DFT (PBEsol) gives a sheet of Sn3Se4S2 (+2% uniaxial strain in its plane, at right angles to a shortest lattice vector) a hole effective mass (harmonic mean over directions) of 0.409 m0, an E(ε) − E(0) of 2.826 meV per atom and an in-plane uniaxial stress (+ tensile, − compressive) of 1.177 N/m.
r2SCAN meta-GGA predicts that cadmium monosulfide (P3m1) (+3% equibiaxial strain in (0001), other strain components zero) has a hole effective mass (harmonic mean over directions) of 0.384 m0, an E(ε) − E(0) of 17.32 meV per atom and a mean in-plane stress σ$_{∥}$ (positive = tensile) of 3.699 GPa. Experimentally, unstrained CdS (P63mc) has a hole mass of 0.8 m_e (300 K).
GLLB-SC predicts that TaNb$_{2}$AsO$_{10}$ (Pm) (at 2.5 GPa) (remark: doubtful) has a hole effective mass (harmonic mean over directions) of 7.427 m0.
r2SCAN meta-GGA gives CaSrTi$_{2}$O$_{6}$ (calcium strontium titanium oxide) (Amm2) ((001) biaxial strain, ε = -1%) a hole effective mass (harmonic mean over directions) of 1.241 m0, an E(ε) − E(0) of 2.794 meV per atom and a mean in-plane stress σ$_{∥}$ (positive = tensile) of -3.861 GPa.
revPBE predicts that Ga$_{2}$AlAs$_{3}$ (gallium aluminum arsenide) (Imm2) (+2% equibiaxial strain in (001), other strain components zero) has a hole effective mass (harmonic mean over directions) of 0.114 m0.
DFT (PBE) gives KLiH2Te2 (Pm) a hole effective mass (harmonic mean over directions) of 0.804 m0.
DFT (PBEsol) gives GeSiO$_{4}$ (P-6m2) (fixed HfSiO$_{4}$ cell) (remark: doubtful) a hole effective mass (harmonic mean over directions) of 2.001 m0.
DFT (PBEsol) gives SrHfS3 (P4mm) (remark: doubtful) a hole effective mass (harmonic mean over directions) of 0.765 m0.
WC gives calcite-type zinc(II) carbonate ((0001) biaxial strain, ε = +1.5%) a hole effective mass (harmonic mean over directions) of 1.686 m0, an E(ε) − E(0) of 3.728 meV per atom and a mean in-plane stress σ$_{∥}$ (positive = tensile) of 4.242 GPa.
rSCAN predicts that CdMnSe$_{2}$ (cadmium manganese selenide) (Pm) (remark: doubtful) has a hole effective mass (harmonic mean over directions) of 0.430 m0.
GLLB-SC gives zincblende aluminum monophosphide ((111) biaxial strain, ε = +0.8%) a hole effective mass (harmonic mean over directions) of 0.389 m0.
DFT (PBEsol) gives Al2PAs (R3m) a hole effective mass (harmonic mean over directions) of 0.277 m0.
r2SCAN meta-GGA predicts that MgTaNbO$_{6}$ (magnesium tantalum niobium oxide) (P-42$_{1}$m) ((100) biaxial strain, ε = +3%) has a hole effective mass (harmonic mean over directions) of 2.159 m0.
DFT-LDA predicts that an isolated sheet of SnGeBi$_{4}$S$_{8}$ has a hole effective mass (harmonic mean over directions) of 0.717 m0.
DFT (PBE) predicts that Pb4SSe2Te (C2/m) (+1% uniaxial strain along [010]) has a hole effective mass (harmonic mean over directions) of 0.117 m0, an E(ε) − E(0) of 0.514 meV per atom and a tension-positive uniaxial stress of 0.536 GPa.
DFT (PBE) predicts that Zn$_{2}$YNbO$_{6}$ (zinc yttrium niobium oxide) (Cc) (remark: doubtful) has a hole effective mass (harmonic mean over directions) of 2.490 m0.